Simulation summary

formula	case	theory	remark	result
an O vacancy in amorphous In-Ga-Zn oxide (In:Ga:Zn = 1:4:1)	174-atom sample no. 7, Fermi level at the conduction band minimum, against ½O2	DFT (r2SCAN)	a learned potential made the glass; not checked against measurements	formation energy of the most stable site plus percolation barrier for migration, charge +2 4.31 eV
oxygen vacancy in amorphous InGaZnO4	168-atom model no. 1, E_F = E_CBM, chemical potential from ½O2	HSE06 (relaxed in HSE06)	a learned potential made the glass; not checked against measurements; the highest saddle's energy is only estimated	formation energy of the most stable site plus percolation barrier for migration, charge +2 3.65 eV
O-vacancy defect in a-In-Ga-Zn-O of metal composition In:Ga:Zn = 3:1:1 (atomic)	168-atom model no. 7, E_F = E_CBM, chemical potential from ½O2	HSE06 (relaxed in HSE06)	a learned potential made the glass; not checked against measurements; corrected for the glass's own relaxation	formation energy of the most stable site plus percolation barrier for migration, charge +2 2.49 eV
interstitial H in amorphous Ga-Zn oxide (Ga:Zn = 1:1)	162-atom sample no. 2, Fermi level at the conduction band minimum, against ½H2	hybrid DFT (HSE06)	a learned potential made the glass; the activation energy is too high, to judge by measurements	formation energy of the most stable site plus percolation barrier for migration, charge +1 0.91 eV
interstitial H in amorphous In-Ga-Zn oxide (In:Ga:Zn = 1:2:1)	171-atom sample no. 2, Fermi level at the conduction band minimum, against ½H2	HSE06 (relaxed in HSE06)	a learned potential made the glass; the activation energy is too high, to judge by measurements	formation energy of the most stable site plus percolation barrier for migration, charge +1 0.31 eV
H interstitial in amorphous In-Zn-O (In:Zn = 1:1)	162-atom model no. 5, E_F = E_CBM, chemical potential from ½H2	hybrid DFT (HSE06)	a learned potential made the glass; the activation energy is too high, to judge by measurements	formation energy of the most stable site plus percolation barrier for migration, charge +1 -0.14 eV
H interstitial in amorphous In-Ga-Zn-O (In:Ga:Zn = 4:2:3)	168-atom model no. 6, E_F = E_CBM, chemical potential from ½H2	HISS	a learned potential made the glass; the activation energy is too high, to judge by measurements; the highest saddle's energy is only estimated	formation energy of the most stable site plus percolation barrier for migration, charge +1 0.43 eV
H interstitial in amorphous In-Ga-Zn-O (In:Ga:Zn = 2:2:1)	168-atom model no. 6, E_F = E_CBM, chemical potential from ½H2	DFT (r2SCAN)	a learned potential made the glass; the activation energy is too high, to judge by measurements; corrected for the glass's own relaxation	formation energy of the most stable site plus percolation barrier for migration, charge +1 -0.04 eV
interstitial H in amorphous Ga-Zn oxide (Ga:Zn = 5:1)	174-atom sample no. 1, Fermi level at the conduction band minimum, against ½H2	hybrid DFT (HSE06)	a learned potential made the glass; the activation energy is too high, to judge by measurements	formation energy of the most stable site plus percolation barrier for migration, charge +1 0.84 eV
interstitial H in amorphous In-Zn oxide (In:Zn = 2:1)	168-atom sample no. 1, Fermi level at the conduction band minimum, against ½H2	DFT (r2SCAN)	a learned potential made the glass; the activation energy is too high, to judge by measurements	formation energy of the most stable site plus percolation barrier for migration, charge +1 -0.34 eV
H interstitial in amorphous In-Ga-Zn-O (In:Ga:Zn = 1:1:4)	averaged over samples, E_F at the CBM, relative to ½H2	HSE06 (relaxed in HSE06)	a learned potential made the glass; the activation energy is too high, to judge by measurements	formation energy of the most stable site plus percolation barrier for migration, charge +1 0.32 eV
H interstitial in amorphous In-Zn-O (In:Zn = 1:3)	averaged over samples, E_F at the CBM, relative to ½H2	hybrid DFT (HSE06)	a learned potential made the glass; the activation energy is too high, to judge by measurements	formation energy of the most stable site plus percolation barrier for migration, charge +1 0.05 eV
O-vacancy defect in a-In-Ga-Zn-O of metal composition In:Ga:Zn = 3:2:1 (atomic)	174-atom model no. 3, E_F = E_CBM, chemical potential from ½O2	HSE06 (relaxed in HSE06)	a learned potential made the glass; not checked against measurements; corrected for the glass's own relaxation	formation energy of the most stable site plus percolation barrier for migration, charge +2 3.13 eV
hydrogen interstitial in a-In2O3	180-atom model no. 5, E_F = E_CBM, chemical potential from ½H2	hybrid DFT (HSE06)	a learned potential made the glass; the activation energy is too high, to judge by measurements	formation energy of the most stable site plus percolation barrier for migration, charge +1 -0.31 eV
interstitial H in amorphous Ga-Zn oxide (Ga:Zn = 1:2)	156-atom sample no. 6, Fermi level at the conduction band minimum, against ½H2	HSE06 (relaxed in HSE06)	a learned potential made the glass; the activation energy is too high, to judge by measurements; a lower path may be missing	formation energy of the most stable site plus percolation barrier for migration, charge +1 0.82 eV
O-vacancy defect in a-In-Ga-Zn-O of metal composition In:Ga:Zn = 3:1:2 (atomic)	168-atom model no. 1, E_F = E_CBM, chemical potential from ½O2	DD-PBE0	a learned potential made the glass; not checked against measurements; corrected for the glass's own relaxation	formation energy of the most stable site plus percolation barrier for migration, charge +2 3.17 eV
oxygen vacancy in amorphous indium–zinc oxide (In:Zn atomic ratio 1:5)	150-atom model no. 6, E_F = E_CBM, chemical potential from ½O2	DD-PBE0	a learned potential made the glass; not checked against measurements	formation energy of the most stable site plus percolation barrier for migration, charge +2 3.73 eV
H interstitial in amorphous In-Ga-Zn-O (In:Ga:Zn = 1:1:2)	162-atom model no. 1, E_F = E_CBM, chemical potential from ½H2	hybrid DFT (HSE06)	a learned potential made the glass; the activation energy is too high, to judge by measurements	formation energy of the most stable site plus percolation barrier for migration, charge +1 0.31 eV
H interstitial in amorphous In-Ga-O (In:Ga = 2:1)	180-atom model no. 7, E_F = E_CBM, chemical potential from ½H2	HISS	a learned potential made the glass; the activation energy is too high, to judge by measurements	formation energy of the most stable site plus percolation barrier for migration, charge +1 0.37 eV
O-vacancy defect in a-In-Ga-Zn-O of metal composition In:Ga:Zn = 2:1:1 (atomic)	171-atom model no. 1, E_F = E_CBM, chemical potential from ½O2	HSE06 (relaxed in HSE06)	a learned potential made the glass; not checked against measurements; corrected for the glass's own relaxation	formation energy of the most stable site plus percolation barrier for migration, charge +2 3.62 eV
hydrogen interstitial in a-Ga2O3	180-atom model no. 6, E_F = E_CBM, chemical potential from ½H2	HISS	a learned potential made the glass; the activation energy is too high, to judge by measurements; the highest saddle's energy is only estimated	formation energy of the most stable site plus percolation barrier for migration, charge +1 1.49 eV
oxygen vacancy in amorphous indium–gallium oxide (In:Ga atomic ratio 3:1)	180-atom model no. 3, E_F = E_CBM, chemical potential from ½O2	HISS	a learned potential made the glass; not checked against measurements	formation energy of the most stable site plus percolation barrier for migration, charge +2 3.95 eV